Calculated properties

crystal & space group & case & functional & remark & result & expt. \\
\hline
4H-ZnS & P63mc & -1% uniaxial strain along [0001] & DD-r2SCANH & doubtful: the result may owe much to the strain of another method's geometry & calculated lowest direct bandgap 3.789 eV & unstrained ZnS (4H, P63mc): band gap 3.85 eV \\
ScRh₂NiB & P4/mmm, tetragonal & +1.5% biaxial strain in the (110) plane & DFT (r2SCAN) & - & atomic volume 13.2 Å3/atom & - \\
WSCl₄ & P1̄, triclinic & - & HISS & - & calculated lowest direct bandgap 3.236 eV & - \\
Zn4Hg2Se2TeS3 & C2 & - & WC & - & directionally averaged hole effective mass (harmonic mean) 0.147 m_0 & - \\
Ba₂P₂O₇ & C2/m, monoclinic & - & BEEF-vdW & without LO-TO splitting & highest phonon wavenumber at q = 0 (without LO–TO splitting) 1035 cm^-1 & - \\
HfPt₂S₆ & C2/m, monoclinic & - & DFT (LDA) & doubtful & electron effective mass 0.77 m_0 & - \\
CaTc₂O₈ & P3̄m1, trigonal & - & rVV10 & without LO-TO splitting & highest phonon wavenumber at q = 0 (without LO–TO splitting) 932 cm^-1 & - \\
NbNiCd & F4̄3m, cubic & - & DFT (PBEsol) & - & ρ × λ (directional average) 8.668 10⁻¹⁶ Ω m² & - \\
Hg2Zn5S4Se3 & R3m & - & PET-OMAD-S (machine-learned potential) & without LO-TO splitting & highest phonon wavenumber at q = 0 (without LO–TO splitting) 323 cm^-1 & - \\
InGaNBi & P3m1, trigonal & - & DFT (PBEsol) & without LO-TO splitting & highest phonon wavenumber at q = 0 (without LO–TO splitting) 535 cm^-1 & - \\
NbS₂H & R3m, rhombohedral & - & SOGGA & - & directionally averaged hole effective mass (harmonic mean) 0.927 m_0 & - \\
AgCuAl₂S₄ & I4̄2m, tetragonal & - & DFT (r2SCAN) & - & calculated bandgap energy 1.85 eV & - \\
Cd₂SnGeP₄ & I4̄, tetragonal & +2.4% biaxial strain in the (100) plane & hybrid DFT (HSE06) & - & calculated lowest direct bandgap 1.204 eV; strain-induced change in total energy 8.268 meV per atom; average in-plane stress (σxx + σyy)/2 (tensile > 0) 2.254 GPa & - \\
SnPbGeSi & I212121 & - & LAK & - & DOS near EF (about ±0.4 eV) 0.081 states/eV per atom & - \\
Cd2SeTe & R3m & -2% uniaxial strain along [0001] & PBEsol on HSE06 bands with spin–orbit coupling & - & directionally averaged electron mobility at 300 K 883.5 cm²/Vs; longitudinal electron mobility (parallel to stress, 300 K) 899.2 cm²/Vs; electron mobility μe at 300 K averaged over directions normal to the stress axis 875.6 cm²/Vs; μp at 300 K (isotropic average) 109.5 cm²/Vs; hole mobility along the stress direction at 300 K 31.12 cm²/Vs; average hole mobility perpendicular to the stress at 300 K 148.6 cm²/Vs & - \\
MgHfIrAl & F4̄3m, cubic & - & TM & - & calculated bandgap energy 1.10 eV & - \\
CrFeCoSi & F-43m & - & DFT (r2SCAN) & doubtful & formation energy per atom -0.19 eV/atom & - \\
Sc₃AlN & Cmmm, orthorhombic & - & r2SCAN+D3(BJ)-ATM & - & DOS near EF (about ±0.2 eV) 0.529 states/eV per atom & - \\
CdGaAlSe3Te & P1 & - & DFT (r2SCAN) & - & formation energy per atom -0.77 eV/atom & - \\
SrNiRuGe2 & I-4m2 & -3% biaxial strain in the (001) plane & hybrid DFT (HSE06) & - & lowest optical phonon frequency at Γ (imaginary shown as negative) 133.7 cm^-1 & - \\
HfCu₂ & P6/mmm, hexagonal & - & N12 & without LO-TO splitting & highest phonon wavenumber at q = 0 (without LO–TO splitting) 243 cm^-1 & - \\
BaSrPtGe & R3m, rhombohedral & - & hybrid DFT (HSE06) & - & lowest optical phonon frequency at Γ (imaginary shown as negative) 65.50 cm^-1 & - \\
MgCd₃Hg₂S₆ & P3m1, trigonal & +1.6% uniaxial strain along [11-20] & B3LYP & - & calculated lowest direct bandgap 1.464 eV; strain-induced change in total energy 1.115 meV per atom; uniaxial tensile stress (negative in compression) 0.842 GPa & - \\
YRhPdZn & F4̄3m, cubic & - & SevenNet-0 (machine-learned potential) & - & atomic volume 17.6 Å3/atom & - \\
HfS₃ & P2₁/m, monoclinic & - & PET-OMat-S+D3(BJ) (machine-learned potential) & - & atomic volume 19.8 Å3/atom & - \\
HfTi₂InC & P4/mmm, tetragonal & - & DFT (PBEsol) & - & elastic stiffness coefficient c33 330.8 GPa; elastic stiffness coefficient c44 73.33 GPa; ν_VRH 0.252; longitudinal sound speed in the polycrystalline material 5.792 km/s; isotropic aggregate VS 3.335 km/s; ΘD (elastic) 438.9 K & - \\
NiAl₂ & P3̄m1, trigonal & - & PBEsol+DMFT & - & max. long-lived d moment (PM state) 0.044 μB; maximum equal-time d-shell moment 0.946 μB; mass enhancement factor 1.120 & - \\
AuGeAs₂ & C2/m, monoclinic & at 20 GPa & r2SCAN-L & - & atomic volume 17.1 Å3/atom & - \\
Sc6Al2CO & Fm-3m & - & TM & - & calculated bandgap energy 0.00 eV & - \\
Zr₂WMo₃ & R3̄m, rhombohedral & - & EAM (force field) & - & atomic volume 18.2 Å3/atom & - \\
Pd2Si & P4/nmm & - & DFT (r2SCAN) & - & formation energy per atom -0.63 eV/atom & Pd2Si (P-62m): formation enthalpy -240 kJ/mol (298 K) \\
Cu₂InGaTe₄ & I4̄2m, tetragonal & +1.5% biaxial strain in the (001) plane, other dimensions held & PET-MAD-S 1.6 (machine-learned potential) & without LO-TO splitting & highest phonon wavenumber at q = 0 (without LO–TO splitting) 202 cm^-1 & - \\